First-principles data

According to SCAN+rVV10, MgCdHg$_2$Te$_4$ [No. 111] has an enthalpy of formation of -0.41 eV per atom. At the PBEsol level, Sc$_4$Au$_3$In [No. 166] (under 3 GPa) shows a lowest zone-center optical phonon frequency (negative if imaginary) of 28.83 cm⁻¹. At the r2SCAN level, Ti3In [I4/mmm] (+1% uniaxial strain along [001]) shows a mean transverse normal strain of -0.300 %. At the r2SCAN level, RuRh7 [Fm-3m] shows a ρ(300 K) of 7.1 μΩ cm. At the rVV10 level, PtNO$_2$F$_6$ [No. 65] (under 4.5 GPa) (remark: without LO-TO splitting) shows a highest Γ-point phonon frequency of 2321 cm⁻¹. At the r2SCAN+rVV10 level, Zn$_5$S$_4$Se [No. 44] shows a directional harmonic mean hole mass ⟨1/m$_h$*⟩⁻¹ of 0.416 m₀. According to PET-OMat-S (machine-learned potential), Ga$_2$Al$_2$AsSb$_3$ [No. 156] has a polycrystalline shear modulus in the Voigt-Reuss-Hill approximation of 28.36 GPa, a modulus of elasticity (Hill average) of 71.14 GPa, a C$_{11}$ of 88.18 GPa, a C$_{12}$ of 32.31 GPa, a C$_{13}$ of 22.06 GPa and a C$_{33}$ of 105.1 GPa. At the r2SCAN level, CsLuS$_2$O$_8$ [No. 164] shows an effective mass of electrons of 0.67 m₀.